- Mg3CdTe4 (P-43m), Sn on Cd's site, an ordered alloy: HSE06 d_min(Sn–Te), q = +1 2.90 Å, Δr(Sn) from the lattice site, q = +1 0.02 Å
- the gas-phase dissociation TeH(OtBu) → Te(OtBu) + H: CCSD(T)//ωB97X-D3(BJ) (remark: not checked against measurements) D_0 2.61 eV
- wurtzite AlN(0001) slab between two IrAl(110) contacts held at equal potential, 8 cation planes thick, CsCl-type IrAl strained to fit the film, abrupt single-domain model, polarized from bottom to top, with one N vacancy in the outermost layer at the bottom interface, one per 83 Å², neutral cell: PBEsol on r2SCAN+rVV10 geometries (remark: not checked against measurements; the electrode is strained by up to 5.8%; an electrode reconstructed) VFE (uncorrected, relative to N₂ at 0 K) 2.04 eV
- zinc-blende SiGe (F-43m), Fe on Si's site, an ordered alloy, charge 0, spin 2, about C3v symmetry, nucleus: Ge with 3 Si at 2.39 to 2.40 Å and 1 Fe at 2.47 Å, 2.47 Å from the atom with the most spin: PBEsol on HSE06 geometries (remark: not a gapped ground state in this method) local spin population from Voronoi analysis -0.002 electrons
- HfSiO4 (I41/amd), Y on Hf's site next to Y on Hf's site, charge 0, spin 1, about C2h symmetry, nucleus: Si with 4 O at 1.59 to 1.68 Å, 1.68 Å from the atom with the most spin, mean of 2 alike: PBEsol on HSE06 geometries local spin population from Voronoi analysis -0.008 electrons
- indium gallium oxide (amorphous, 1 In per 2 Ga), Ga atom (bonded to 4 O; 3.83 Å from the defect) at an O vacancy (charge 0; the missing O was bonded to 1 In and 2 Ga; nearest metals In at 1.6 Å, Ga at 1.7 Å, Ga at 2.4 Å, Ga at 3.2 Å and Ga at 3.7 Å): r²SCAN (remark: such values missed their lab check; a learned potential made the glass) ⁷¹Ga C_Q -10.0 MHz, EFG tensor asymmetry 0.70
- the reaction Ir(hfac)(CO)2(g) + 5/2 CH3OH(g) → Ir(s) + 5/2 CHCF(g) + 2 CO2(g) + 5/2 HCHO(g) + 7/2 HF(g), hfac: hexafluoroacetylacetonate: ωB97M-V with measured sublimation enthalpies (remark: this method missed its lab check) ΔH(298 K) of reaction 6.93 eV
- (110) surface of molybdenum with a 2×1 superstructure of oxygen in threefold hollows at half-monolayer coverage, C atom (in C2H6N; bonded to 3 H and N; one of 2 alike) of reacted HfCp(NMe2)3 (split into C9H17HfN2 (on Mo and O) and C2H6N (on Mo)), adsorbed at a surface density of 0.89 × 10¹⁴ per cm²: RPBE ΔSCF on r2SCAN+rVV10 geometries (remark: not checked against measurements; other products may be lower) chemical shift ΔEb of the C 1s core level, vacuum-referenced by adding the adsorbate-free surface's work function, relative to C bound to 3 H and N in an isolated HfCp(NMe2)3 molecule -0.54 eV